r2SCAN+rVV10 shifted to the HSE06 gap run on C3H10CuO8 in No. 2 finished: direct absorption edge (α = 1 μm⁻¹) = 5.17 eV, computed optical absorption onset relative to Eg = 0.94 eV, direct absorption edge (α = 10 μm⁻¹) = 6.54 eV, direct absorption coefficient at 589 nm = 0.00 per μm, ideal solar cell efficiency for a 0.5 μm thick absorber with direct absorption only = 0.0 %
r2SCAN meta-GGA run on CeGdO2Te in I4mm finished: absolute value of the spin moment μS at the Ce site (SOC included) = 0.89 μ_B, absolute value of the spin moment μS at the Gd site (SOC included) = 6.83 μ_B
r2SCAN meta-GGA run on CaB3O4(OH)3 in P21/c finished: hydrostatic pressure coefficient of the energy gap = 119 meV/GPa, computed slope of Eg versus the natural logarithm of volume = -7.60 eV, computed dE_g^dir/d ln V = -7.60 eV, inverse volume compressibility = 64.1 GPa
r2SCAN+rVV10 run on S2TeZr in No. 11 finished: volume per atom = 23.3 Å³/atom
r2SCAN meta-GGA run on MgAgAu in Cmcm finished: plasma frequency ωp = 6.97 eV, RMS Fermi velocity = 11.6 ×10⁵ m/s, ρ·λ = 12.3 ×10⁻¹⁶ Ω m², minimum plasma frequency = 6.61 eV, plasma frequency along the direction where it is highest = 7.42 eV, ρλ along the most favorable axis = 11.3 ×10⁻¹⁶ Ω m²
r2SCAN meta-GGA run on IrY2 in No. 62 finished: mean imaginary part of the interband dielectric function from 800 to 2500 nm = 28
r2SCAN meta-GGA run on NiPd5Zn6 in No. 65 finished: absorption cross section per particle volume (C_abs/V) for a small sphere immersed in water, 400 to 700 nm = 24 μm²/μm³, absorption cross section per particle volume (C_abs/V) for a small sphere immersed in water, 700 to 1350 nm = 5.2 μm²/μm³
r2SCAN with spin–orbit coupling run on NZP-type CaHf4O24P6 finished: spin splitting of the valence band = 0.00 meV, α (VB spin splitting) = 0.00 eV Å, spin splitting ΔCB = 0.00 meV, spin-splitting coefficient αCB = 0.00 eV Å
r2SCAN meta-GGA run on Pd8Cu2Sb in C2/m finished: absolute value of eQV_zz/h at the antimony nucleus = 85.4 MHz, highest ν_NQR(Sb) = 23.4 MHz
r2SCAN meta-GGA run on AsCaF5 in No. 14 finished: calcium electric field gradient (Vzz) = -5.22 ×10²¹ V/m², electric field gradient asymmetry η at the calcium nucleus = 0.40, absolute value of eQV_zz/h at the calcium nucleus = 5.15 MHz, highest ν_NQR(Ca) = 1.09 MHz, arsenic electric field gradient (Vzz) = -24.2 ×10²¹ V/m², electric field gradient asymmetry η at the arsenic nucleus = 0.12
r2SCAN+U run on Ba2LaWO6 in C2/m finished: largest magnetic moment from the spin density integrated over an atomic sphere = 0.42 μ_B
r2SCAN meta-GGA run on Fe4Ge7Zr4 in No. 139 finished: mean Bader basin volume V_Bader of Zr = 14.7 Å³, mean Bader basin volume V_Bader of Fe = 12.1 Å³, mean Bader basin volume V_Bader of Ge = 18.4 Å³
r2SCAN meta-GGA run on Ti8C3ON4 in R-3m finished: shortest Ti–N bond length = 2.08 Å, shortest Ti–C bond length = 2.12 Å, shortest Ti–O bond length = 2.19 Å
r2SCAN meta-GGA run on Co4Zn3 in No. 139 finished: reflectance dip wavelength = 400 nm, reflectance at the dip = 50 %
r2SCAN meta-GGA run on FeMnV2 in No. 123 finished: average partial charge on vanadium by Bader partitioning = 0.68 e, average partial charge on manganese by Bader partitioning = -0.56 e, average partial charge on iron by Bader partitioning = -0.79 e
r2SCAN+rVV10 run on C24H18Cl2N4O2 in No. 2 finished: absolute value of eQV_zz/h at the chlorine nucleus = 3.99 MHz, highest ν_NQR(Cl) = 2.04 MHz
r2SCAN meta-GGA run on Mg3Zr2Pt2 in R-3m finished: computed VBM–CBM gap = 0.00 eV
HSE06 hybrid DFT run on BiCl6InNa2 in No. 146 finished: computed Eg (direct) = 3.89 eV, computed band gap including spin-orbit coupling = 2.67 eV, computed SOC-corrected minimum direct gap = 2.69 eV
r2SCAN meta-GGA run on B7FeTa3 in No. 63 finished: number of electrons in occupied 5d states per Ta atom = 3.9, occupied Ta 5d band center relative to the Fermi level = -4.68 eV, number of electrons in occupied 3d states per Fe atom = 6.9, occupied Fe 3d band center relative to the Fermi level = -2.71 eV, number of electrons in occupied 2p states per B atom = 2.6, occupied B 2p band center relative to the Fermi level = -6.50 eV
r2SCAN+rVV10 run on C13H23ClO in P21 finished: valence-band separation Ev1 − Ev2 = 0.00 eV
r2SCAN meta-GGA run on Pt3Se8Ta2 in No. 55 finished: electronic band gap at the r2SCAN level without SOC = 0.86 eV
r2SCAN meta-GGA run on Ge2RuSm2 in No. 12 (remark: metallic, and in good metals electrons carry most of the heat) finished: bulk/shear modulus ratio = 1.88, longitudinal acoustic velocity = 4.36 km/s, sound velocity vT (shear mode) = 2.43 km/s, Debye sound velocity vD = 2.71 km/s, Debye temperature = 289 K, κ_min = 0.66 W/(m·K)
r2SCAN meta-GGA run on AgCu2F4 in C2/c finished: shortest Cu–F bond length = 1.95 Å, shortest Ag–F bond length = 2.51 Å
r2SCAN meta-GGA run on NiSn in No. 191 finished: computed band gap including spin-orbit coupling = 0.00 eV
r2SCAN+U run on FeIn3Na4O8 in No. 166 finished: net magnetic moment μ = 0.00 μB/atom
r2SCAN+rVV10 run on Rb2HoYSe4 in P2/m finished: number of electrons in occupied 4p states per Rb atom = 6.0, occupied Rb 4p band center relative to the valence band maximum = -10.52 eV, number of electrons in occupied 5d states per Ho atom = 1.8, number of electrons in occupied 4d states per Y atom = 1.7, number of electrons in occupied 4p states per Se atom = 4.9, occupied Se 4p band center relative to the valence band maximum = -1.55 eV
r2SCAN meta-GGA run on CuLa2Pd3Zn4 in No. 115 finished: reflectivity at 450 nm = 49 %, reflectivity at 550 nm = 60 %, reflectivity at 633 nm = 62 %, reflectivity at 650 nm = 63 %
r2SCAN meta-GGA run on AuCaGaY in No. 99 finished: calcium electric field gradient (Vzz) = -0.71 ×10²¹ V/m², electric field gradient asymmetry η at the calcium nucleus = 0.00, absolute value of eQV_zz/h at the calcium nucleus = 0.698 MHz, highest ν_NQR(Ca) = 0.150 MHz, yttrium electric field gradient (Vzz) = 2.08 ×10²¹ V/m², electric field gradient asymmetry η at the yttrium nucleus = 0.00
r2SCAN+rVV10 run on PtTe5 in P2/m finished: shortest Pt–Te bond length = 2.71 Å, nearest-neighbour Te–Te distance = 2.85 Å
r2SCAN meta-GGA run on Ti4AuSnC2 in P-6m2 finished: ρλ along the worst axis = 29.8 ×10⁻¹⁶ Ω m²
r2SCAN meta-GGA run on AlGa4Pd3Sr2 in No. 115 finished: reflectivity at 450 nm = 57 %, reflectivity at 550 nm = 58 %, reflectivity at 633 nm = 69 %, reflectivity at 650 nm = 71 %
r2SCAN with spin–orbit coupling run on Rb3K2InCl6 in C2/m finished: spin splitting of the valence band = 0.00 meV, α (VB spin splitting) = 0.00 eV Å, spin splitting ΔCB = 0.00 meV, spin-splitting coefficient αCB = 0.00 eV Å